Computed values

Q: What does HSE06 on r²SCAN geometries give for crystalline InGaZnO4 (R3m) at a substitutional W doping level of 3.1×10²¹/cm³ (Ga-site fraction 25%) (Ga and Zn ordered into separate layers, periodic C_1h impurity centers in the neutral charge state, lattice vectors from r2SCAN before doping, SOC off) (remark: this method missed its lab check; another form is close in energy, and other methods may prefer it; dopant states pin the Fermi level, so the carrier count is an estimate)?
A: The optical effective mass along c (undoped host with as many electrons in rigid bands) is 0.338 m_e and the optical effective mass perpendicular to c (undoped host with as many electrons in rigid bands) is 0.329 m_e.

Q: What does TASK on r²SCAN geometries give for R3m-structured InGaZnO4 with 7.7×10²⁰ Ta atoms per cubic centimeter in place of 6.25% of its In atoms (Ga/Zn layer-ordered crystal, periodic neutral dopants, pristine r2SCAN cell, no SOC) (remark: the same calculation in HSE06 missed its lab check)?
A: The optical effective mass along c (undoped host with as many electrons in rigid bands) is 0.655 m_e and the optical effective mass perpendicular to c (undoped host with as many electrons in rigid bands) is 0.456 m_e.

Task: estimate the r²SCAN result for crystalline InGaZnO4 (R3m) at a substitutional Ti doping level of 3.1×10²¹/cm³ (Zn-site fraction 25%) (Ga/Zn layer-ordered crystal, periodic neutral dopants, pristine r2SCAN cell, no SOC) (remark: the same calculation in HSE06 missed its lab check; dopant states pin the Fermi level, so the carrier count is an estimate).
Answer: optical effective mass along c (undoped host with as many electrons in rigid bands) 1.01 m_e and optical effective mass perpendicular to c (undoped host with as many electrons in rigid bands) 0.533 m_e

Task: estimate the LAK on r²SCAN geometries result for ZnO (P63mc) with Ga on 2.78% of the Zn sites (1.2×10²¹ cm⁻³) (periodic array of neutral dopants, at the undoped r2SCAN lattice, no spin-orbit coupling) (remark: the same calculation in HSE06 missed its lab check).
Answer: optical effective mass along c (undoped host with as many electrons in rigid bands) 0.458 m_e and optical effective mass perpendicular to c (undoped host with as many electrons in rigid bands) 0.475 m_e

Task: estimate the HSE06 on r²SCAN geometries result for 4H-SiC (space group P6₃mc) with 1.56% of the C atoms replaced by As (7.6×10²⁰ cm⁻³) (neutral dopant in a periodic supercell, hexagonal site with 4 Si neighbors, undoped r2SCAN lattice parameters, 3m site symmetry, without SOC) (remark: this method missed its lab check; another form is close in energy, and other methods may prefer it).
Answer: optical effective mass along c (undoped host with as many electrons in rigid bands) 0.559 m_e and optical effective mass perpendicular to c (undoped host with as many electrons in rigid bands) 0.364 m_e

Task: estimate the r²SCAN result for tetragonal SnO2 (P42/mnm) with 3.12% of the O atoms replaced by Br (1.7×10²¹ cm⁻³) (periodic array of neutral dopants, at the undoped r2SCAN lattice, site symmetry m, no spin-orbit coupling) (remark: the same calculation in HSE06 missed its lab check; another form is close in energy, and other methods may prefer it).
Answer: optical effective mass along c (undoped host with as many electrons in rigid bands) 0.399 m_e and optical effective mass perpendicular to c (undoped host with as many electrons in rigid bands) 0.489 m_e

Task: estimate the TASK on r²SCAN geometries result for R3m-structured InGaZnO4 with 7.7×10²⁰ Nb atoms per cubic centimeter in place of 6.25% of its Ga atoms (Ga and Zn ordered into separate layers, periodic C_1h impurity centers in the neutral charge state, lattice vectors from r2SCAN before doping, SOC off) (remark: the same calculation in HSE06 missed its lab check; another form is close in energy, and other methods may prefer it).
Answer: optical effective mass along c (undoped host with as many electrons in rigid bands) 0.414 m_e and optical effective mass perpendicular to c (undoped host with as many electrons in rigid bands) 0.396 m_e

Q: What does r²SCAN give for 4H-SiC (space group P6₃mc) with 0.781% of the Si atoms replaced by Sb (3.8×10²⁰ cm⁻³) (neutral dopant in a periodic supercell, hexagonal site with 4 C neighbors, undoped r2SCAN lattice parameters, 3m site symmetry, without SOC) (remark: the same calculation in HSE06 missed its lab check; another form is close in energy, and other methods may prefer it)?
A: The optical effective mass along c (undoped host with as many electrons in rigid bands) is 0.450 m_e and the optical effective mass perpendicular to c (undoped host with as many electrons in rigid bands) is 0.389 m_e.

Q: What does TASK on r²SCAN geometries give for SnO2 (P42/mnm) with F on 1.04% of the O sites (5.7×10²⁰ cm⁻³) (periodic array of neutral dopants, at the undoped r2SCAN lattice, no spin-orbit coupling) (remark: the same calculation in HSE06 missed its lab check)?
A: The optical effective mass along c (undoped host with as many electrons in rigid bands) is 0.317 m_e and the optical effective mass perpendicular to c (undoped host with as many electrons in rigid bands) is 0.383 m_e.

Q: What does r²SCAN give for GaN (P63mc) with Ge on 2.78% of the Ga sites (1.2×10²¹ cm⁻³) (periodic array of neutral dopants, at the undoped r2SCAN lattice, no spin-orbit coupling) (remark: the same calculation in HSE06 missed its lab check)?
A: The optical effective mass along c (undoped host with as many electrons in rigid bands) is 0.429 m_e and the optical effective mass perpendicular to c (undoped host with as many electrons in rigid bands) is 0.482 m_e.

Q: What does LAK on r²SCAN+rVV10 geometries give for 2H-MoSe2 (P63/mmc) with Nb on 12.5% of the Mo sites (2.0×10²¹ cm⁻³) (bulk layered crystal, periodic array of neutral dopants, at the undoped r2SCAN+rVV10 lattice, no spin-orbit coupling) (remark: the same calculation in HSE06 missed its lab check)?
A: The optical effective mass along c (undoped host with as many holes in rigid bands) is 1.57 m_e and the optical effective mass perpendicular to c (undoped host with as many holes in rigid bands) is 0.903 m_e.

Task: estimate the LAK on r²SCAN geometries result for ZnO:Nb (P6_3mc, N_Nb = 8.8×10²⁰ cm⁻³, substitutional on 2.08% of the Zn sublattice) (periodic array of neutral dopants, at the undoped r2SCAN lattice, site symmetry m, no spin-orbit coupling) (remark: the same calculation in HSE06 missed its lab check; another form is close in energy, and other methods may prefer it).
Answer: optical effective mass along c (undoped host with as many electrons in rigid bands) 0.508 m_e and optical effective mass perpendicular to c (undoped host with as many electrons in rigid bands) 0.526 m_e

Task: estimate the HSE06 on r²SCAN geometries result for crystalline InGaZnO4 (R3m) at a substitutional Al doping level of 1.4×10²¹/cm³ (Zn-site fraction 11.1%) (Ga/Zn layer-ordered crystal, periodic neutral dopants, pristine r2SCAN cell, no SOC) (remark: this method missed its lab check).
Answer: optical effective mass along c (undoped host with as many electrons in rigid bands) 0.534 m_e and optical effective mass perpendicular to c (undoped host with as many electrons in rigid bands) 0.424 m_e

Task: estimate the TASK on r²SCAN geometries result for InGaZnO4 (R3m) with Ti on 25% of the Ga sites (3.1×10²¹ cm⁻³) (crystal with Ga and Zn in separate layers, periodic array of neutral dopants, at the undoped r2SCAN lattice, no spin-orbit coupling) (remark: the same calculation in HSE06 missed its lab check; dopant states pin the Fermi level, so the carrier count is an estimate).
Answer: optical effective mass along c (undoped host with as many electrons in rigid bands) 0.492 m_e and optical effective mass perpendicular to c (undoped host with as many electrons in rigid bands) 0.432 m_e

Task: estimate the HSE06 on r²SCAN geometries result for Si3Ge (P-4m2) with Ga on 2.08% of the Si sites (7.5×10²⁰ cm⁻³) (ordered alloy, periodic array of neutral dopants, site beside 2 Si and 2 Ge, at the undoped r2SCAN lattice, site symmetry mm2, no spin-orbit coupling) (remark: this method missed its lab check; another form is close in energy, and other methods may prefer it).
Answer: optical effective mass along c (undoped host with as many holes in rigid bands) 0.347 m_e and optical effective mass perpendicular to c (undoped host with as many holes in rigid bands) 0.349 m_e

Task: estimate the TASK on r²SCAN+rVV10 geometries result for 2H-WS2 (space group P63/mmc) with Nb replacing 2% of the W atoms (3.7×10²⁰ cm⁻³) (neutral dopants periodically arranged in the layered bulk, cell fixed to the undoped r2SCAN+rVV10 one, spin-orbit interaction omitted) (remark: the same calculation in HSE06 missed its lab check).
Answer: optical effective mass along c (undoped host with as many holes in rigid bands) 0.768 m_e and optical effective mass perpendicular to c (undoped host with as many holes in rigid bands) 0.651 m_e

Q: What does HSE06 on r²SCAN geometries give for crystalline InGaZnO4 (R3m) at a substitutional Sn doping level of 3.1×10²¹/cm³ (Ga-site fraction 25%) (Ga/Zn layer-ordered crystal, periodic neutral dopants, pristine r2SCAN cell, no SOC) (remark: this method missed its lab check)?
A: The optical effective mass along c (undoped host with as many electrons in rigid bands) is 1.05 m_e and the optical effective mass perpendicular to c (undoped host with as many electrons in rigid bands) is 0.532 m_e.

Q: What does r²SCAN on r²SCAN+rVV10 geometries give for 2H-WSe2 (P63/mmc) with P on 6.25% of the Se sites (2.0×10²¹ cm⁻³) (bulk layered crystal, periodic array of neutral dopants, at the undoped r2SCAN+rVV10 lattice, no spin-orbit coupling) (remark: the same calculation in HSE06 missed its lab check)?
A: The optical effective mass along c (undoped host with as many holes in rigid bands) is 1.45 m_e and the optical effective mass perpendicular to c (undoped host with as many holes in rigid bands) is 0.760 m_e.

Q: What does HSE06 on r²SCAN+rVV10 geometries give for 2H-WS2 (space group P63/mmc) with Nb replacing 4.17% of the W atoms (7.7×10²⁰ cm⁻³) (neutral dopants periodically arranged in the layered bulk, cell fixed to the undoped r2SCAN+rVV10 one, spin-orbit interaction omitted) (remark: this method missed its lab check)?
A: The optical effective mass along c (undoped host with as many holes in rigid bands) is 0.889 m_e and the optical effective mass perpendicular to c (undoped host with as many holes in rigid bands) is 0.682 m_e.

Q: What does r²SCAN give for ZnO (P63mc) with Sb on 6.25% of the Zn sites (2.6×10²¹ cm⁻³) (periodic array of neutral dopants, at the undoped r2SCAN lattice, site symmetry 1, no spin-orbit coupling) (remark: the same calculation in HSE06 missed its lab check; another form is close in energy, and other methods may prefer it)?
A: The optical effective mass along c (undoped host with as many electrons in rigid bands) is 0.570 m_e and the optical effective mass perpendicular to c (undoped host with as many electrons in rigid bands) is 0.592 m_e.

Task: estimate the LAK on r²SCAN geometries result for ZnO:Ge (P6_3mc, N_Ge = 8.8×10²⁰ cm⁻³, substitutional on 2.08% of the Zn sublattice) (non-SOC calculation, ordered array of neutral impurities, host at its undoped r2SCAN lattice constants) (remark: the same calculation in HSE06 missed its lab check).
Answer: optical effective mass along c (undoped host with as many electrons in rigid bands) 0.508 m_e and optical effective mass perpendicular to c (undoped host with as many electrons in rigid bands) 0.526 m_e

Task: estimate the HSE06 on r²SCAN geometries result for ZnO (P63mc) with Hf on 2.78% of the Zn sites (1.2×10²¹ cm⁻³) (periodic array of neutral dopants, at the undoped r2SCAN lattice, no spin-orbit coupling) (remark: this method missed its lab check).
Answer: optical effective mass along c (undoped host with as many electrons in rigid bands) 0.520 m_e and optical effective mass perpendicular to c (undoped host with as many electrons in rigid bands) 0.540 m_e

Task: estimate the LAK on r²SCAN geometries result for crystalline InGaZnO4 (R3m) at a substitutional Nb doping level of 3.1×10²¹/cm³ (Ga-site fraction 25%) (Ga and Zn ordered into separate layers, periodic C_1h impurity centers in the neutral charge state, lattice vectors from r2SCAN before doping, SOC off) (remark: the same calculation in HSE06 missed its lab check; another form is close in energy, and other methods may prefer it; dopant states pin the Fermi level, so the carrier count is an estimate).
Answer: optical effective mass along c (undoped host with as many electrons in rigid bands) 0.907 m_e and optical effective mass perpendicular to c (undoped host with as many electrons in rigid bands) 0.503 m_e

Task: estimate the LAK on r²SCAN+rVV10 geometries result for 2H-WS2 (space group P63/mmc) with P replacing 1% of the S atoms (3.7×10²⁰ cm⁻³) (neutral dopants periodically arranged in the layered bulk, cell fixed to the undoped r2SCAN+rVV10 one, spin-orbit interaction omitted) (remark: the same calculation in HSE06 missed its lab check).
Answer: optical effective mass along c (undoped host with as many holes in rigid bands) 0.753 m_e and optical effective mass perpendicular to c (undoped host with as many holes in rigid bands) 0.665 m_e